Calculated properties

r²SCAN predicts that a v$_\text{O}$-Y$_\text{Al}$ pair in alpha-aluminum oxide (R$\bar{3}$c) (net spin 1 μB at charge +1 and 0 μB at charge 0) has a ΔQ (+1/0) of 1.60 amu^½ Å and a peak atomic displacement for the +1/0 charge-state pair of 0.17 angstrom. r²SCAN gives Hf substituting for Si at an undissociated 60° dislocation in Si (silicon) (Fd$\bar{3}$m) (Burgers vector 1/2⟨110⟩, line along ⟨110⟩, glide plane (111), core structure: glide set, with a 5/7 ring and its core atoms paired along the line, one defect per 15.4 Å of line) (remark: this method missed its lab check) a segregation energy to the dislocation with E$_F$ at VBM + 0.21 eV, sign chosen so that positive means attraction of 1.51 eV and a segregation energy to the dislocation with E$_F$ at VBM + 0.34 eV, sign chosen so that positive means attraction of 1.51 eV. ωB97M-V/SMD//B3LYP-D4 gives the aqueous-phase reaction in which H$_2$SO$_5$ oxidizes the Si-H bond of a SiH$_2$(GeH$_3$)-H cluster used to model SiGe (3 further explicit waters, etchant at 1 mol/L, its parts already together, one-step oxidation) (remark: this method missed its lab check; B3LYP-D4 and ωB97M-V disagree, so the saddle may be misplaced; probably too high, as this functional overestimates saddles with a long O-O bond) a gas-phase electronic term ΔE‡_gas of the Gibbs energy of activation at 25 °C of 126.5 kJ mol⁻¹, a solvation part of ΔG$_{act}$ (continuum model, T = 25 °C) of -12.6 kJ mol⁻¹, a zero-point component ΔE$_{ZPE}$ of the Gibbs activation energy at 25 °C of -11.2 kJ mol⁻¹, a thermal enthalpy correction to ΔG‡ (excluding ZPE) at 25 °C of 3.8 kJ mol⁻¹ and a −TΔ‡S (25 °C) of 39.3 kJ mol⁻¹. PBEsol ΔSCF on r²SCAN+rVV10 geometries gives a W atom (in Cl2OW; bonded to O and 2 Cl, and to 2 Rh of the surface) of reacted WOCl4 (split into Cl2OW (on Rh) and 2 × Cl (on Rh)) on bare Rh(111) (coverage 1.01 per nm²) (remark: its lab check passed, but had no case like this; its calibration, in a metal, may not carry over; other products may be lower; less sure for a transition metal in a compound) a BE(W 4f7/2) relative to the Fermi edge with single-line experimental calibration of 32.71 eV. HSE06 predicts that a H$_\text{i}$-O$_\text{N}$ pair in beta-silicon nitride (on the N site with 3 Si neighbours at a mean 1.74 Å, net spin 0 μB at charge -2 and 1 μB at charge -3, in a metastable form at charge -2) (remark: it has rearranged away from the named sites; one charge is never the lowest (negative U); the pair isn't bound at some charges) has a ΔQ (-2/-3) of 2.44 amu^½ Å and a peak atomic displacement for the -2/-3 charge-state pair of 0.24 angstrom. r²SCAN on HSE06 geometries gives a Sn$_\text{Si}$-As$_\text{Si}$ pair in low quartz (silicon dioxide) (charge 0, spin 1/2, about C1 symmetry, nucleus: O with 1 Si at 1.63 Å and 1 As at 1.83 Å, 1.83 Å from the atom with the most spin) (remark: this charge is never the stable one; in a test radical the isotropic part was over 25% off the all-electron value) a ¹⁷O Fermi contact term of -146 MHz and a ¹⁷O anisotropic hfi parameter (A∥ − a)/2 of -38.2 MHz. r²SCAN gives a Li$_\text{i}$-Sn$_\text{Ge}$ pair in Ge (germanium) (at the measured lattice, charge +1, C2v symmetry, local vibrational mode: the 3rd highest of 3) a harmonic frequency of 361 cm⁻¹, a harmonic frequency calculated in the 64-atom host supercell with one k-point of 354 cm⁻¹ and a vibrational frequency in the harmonic approximation with lithium-6 rather than lithium-7 in the defect centre of 384 cm⁻¹. r²SCAN on HSE06 geometries predicts that the point defect Ni$_\text{Ti}$ in anatase titania (I4$_1$/amd) (charge +2, spin 1, about C2 symmetry, nucleus: O with 3 Ti at 1.92 to 1.99 Å, 2.75 Å from the atom with the most spin, mean of 2 alike) (remark: a lower, rearranged state exists; in a test radical the isotropic part was over 25% off the all-electron value) has a ¹⁷O Fermi contact term of -4.43 MHz and a ¹⁷O anisotropic hfi parameter (A∥ − a)/2 of -3.63 MHz. RPBE predicts that diffusion of the pair of substitutional Zr and a vacancy on Al sites along the Σ3 (112)[1-10] symmetric tilt grain boundary in L12 Al3Sc (remark: not checked against measurements) has a segregation energy referenced to the identical defect in bulk Al$_3$Sc (negative values favor segregation) of -1.98 eV. HSE06 on r²SCAN geometries gives an In atom (bonded to 6 O; 3.04 Å from the defect) at interstitial H (charge -1; as a hydroxyl; nearest metals Zn at 2.4 Å, In at 2.5 Å, Zn at 2.7 Å, In at 2.9 Å and In at 3.0 Å) in amorphous multicomponent oxide with In, Ga and Zn cations in a mole ratio of 2:1:2 (remark: such values missed their lab check, which had only other elements; a learned potential made the glass; it may ionize in a larger cell; metals trap two of the electrons, and in HSE06 such forms are almost never as stable as charge +1) a C_Q (e²qQ/h) of ¹¹⁵In of -197 MHz. PBEsol gives Au_4 on clean RuO$_2$(110) (lowest flat-lying form) (remark: the slab's magnetism may be an artefact) a min. d(Au–Au), intracluster of 2.53 angstrom, a shortest distance to a surface O atom of 2.14 angstrom, a sum of the Bader charges of the cluster atoms of 0.61 e, a cluster-projected net spin moment, Hirshfeld scheme of 0.0 Bohr magnetons and a cluster adhesion energy referenced to the unrelaxed gas-phase cluster in its supported shape (positive means bound) of 5.22 eV. RPBE-D3(0) on r²SCAN+rVV10 geometries gives one O atom on free-standing monolayer 1H-WSe2 with two Se vacancies, one in each face and as close as they can be (remark: r2SCAN+rVV10 missed the one such barrier measured; bonds of the sheet break open; only between two bound sites, not for getting free; assumes that the spin changes freely; leaving the opening costs more; partly strain, at r2SCAN+rVV10's lattice constant) a barrier height for translocation through the sheet starting from where it lands of 1.78 eV. r²SCAN+rVV10//rev-vdW-DF2 predicts that PtCp adsorbed on Pt(111) (remark: the same calculation in rev-vdW-DF2 missed its lab check) has a formation energy with Pt(s), CH$_4$(g) and H$_2$(g) as reference states of 5.57 eV. r²SCAN+rVV10 with PBEsol's Born charges and ε∞ gives rutile TiO$_2$ with 2 Ti replaced by Y and 1 by Mo in a supercell of 16 formula units (lowest arrangement found, stress-free, space group P1, the ideal rutile cell's axes a ≤ b, single domain at 0 K and fixed strain) (remark: this method missed its lab check; the rutile cell is partly reconstructed; the rutile cell can't hold a distortion that may lower it; seems to include a switch that may be irreversible; the cell is polar, so this may be a frozen ferroelectric's response; undoped rutile TiO2 comes out much too soft) a dielectric constant along c between fields of ±1 MV/cm of 276, a field-induced polarisation along c at 1 MV/cm, stiffer sense of 13.97 μC cm⁻², a dielectric energy density at 1 MV/cm along the stiffer of the ±c directions of 6.78 J/cm³, a field-induced polarization at 1 MV/cm along c (softer field polarity) of 34.72 μC cm⁻² and an energy storage density at 1 MV/cm in the softer direction along the c axis of 12.69 J/cm³. r²SCAN gives an O atom (bonded to 1 In and 2 Ga at 1.82 to 2.19 Å) in amorphous In-Ga oxide (In:Ga = 1:2) (defect-free, quenched sample 4) (remark: such values missed their lab check; a learned potential made the glass) a ¹⁷O QCC (C_Q) of 6.14 MHz and an EFG tensor asymmetry of 0.27. r²SCAN+rVV10 with HSE06 band edges predicts that the point defect Zr$_\text{Cd}$ in CdTe (cadmium telluride) (remark: spin-orbit coupling matters here, and is left out; less sure for a partly filled d or f shell) has a (2+/+) defect level above the top of the valence band of 0.89 eV, a (2+/+) defect level below the bottom of the conduction band of 0.68 eV, a (+/0) defect level above the top of the valence band of 1.46 eV and a (+/0) defect level below the bottom of the conduction band of 0.11 eV.